DFT results

Q: What does r²SCAN give for an interstitial O2 molecule in amorphous In-Ga-Zn oxide (In:Ga:Zn = 1:2:1) (remark: a learned potential made the glass; not checked against measurements, and a related check on crystals missed)?
A: The standard deviation σ of the (0/-2) transition energy level over sites adjoining voids is 0.18 eV, the standard deviation σ of the (0/-1) transition energy level over sites adjoining voids is 0.25 eV and the standard deviation σ of the (-1/-2) transition energy level over sites adjoining voids is 0.27 eV.

Task: estimate the HSE06 (relaxed in HSE06) result for (O2)_i in a-InZnO (In:Zn = 1:3) (remark: a learned potential made the glass; not checked against measurements, and a related check on crystals missed).
Answer: standard deviation σ of the (0/-2) transition energy level over sites adjoining voids 0.17 eV, standard deviation σ of the (0/-1) transition energy level over sites adjoining voids 0.32 eV and standard deviation σ of the (-1/-2) transition energy level over sites adjoining voids 0.14 eV

Task: estimate the HSE06 (relaxed in HSE06) result for (O2)_i in amorphous In–Ga–Zn–O (In:Ga:Zn = 4:2:3) (remark: a learned potential made the glass; not checked against measurements, and a related check on crystals missed).
Answer: standard deviation σ of the (-1/-2) transition energy level over sites adjoining voids 0.31 eV, standard deviation σ of the (0/-2) transition energy level over sites adjoining voids 0.28 eV and standard deviation σ of the (0/-1) transition energy level over sites adjoining voids 0.22 eV